Simulation summary

UVCl6 (space group C2/m) by r2SCAN+U+rVV10 => mean Bader charge (U) 2.39 e, mean Bader charge (V) 1.49 e, mean Bader charge (Cl) -0.65 e
rubidium molybdenum bromide (Rb3MoBr6) (space group P21/c, No. 14) by r2SCAN+U+rVV10 => mean Bader charge (Rb) 0.85 e, mean Bader charge (Mo) 1.57 e, mean Bader charge (Br) -0.69 e
La-Mg-In compound LaMg2In2 (space group I4/mmm, No. 139) by DFT-r2SCAN => mean Bader charge (La) 1.43 e, mean Bader charge (Mg) 1.38 e, mean Bader charge (In) -2.09 e
nickel gallium chromium selenide (NiGaCr4Se8) (space group F-43m, No. 216) by DFT-r2SCAN => mean Bader charge (Ni) 0.51 e, mean Bader charge (Ga) 1.09 e, mean Bader charge (Cr) 1.25 e, mean Bader charge (Se) -0.83 e
potassium silver indium fluoride (K2AgInF6) (space group R-3, No. 148) by DFT-r2SCAN => mean Bader charge (K) 0.90 e, mean Bader charge (Ag) 0.80 e, mean Bader charge (In) 2.16 e, mean Bader charge (F) -0.79 e
BaMnFeAs2 (space group I-4m2) by DFT-r2SCAN => mean Bader charge (Ba) 1.36 e, mean Bader charge (Mn) 0.75 e, mean Bader charge (Fe) 0.53 e, mean Bader charge (As) -1.32 e
Pd12Sn3Si (space group P4/mmm) by DFT-r2SCAN => mean Bader charge (Pd) -0.27 e, mean Bader charge (Sn) 0.87 e, mean Bader charge (Si) 0.61 e
Dy2Zn17 (space group P63/mmc) by DFT-r2SCAN => mean Bader charge (Dy) 1.52 e, mean Bader charge (Zn) -0.18 e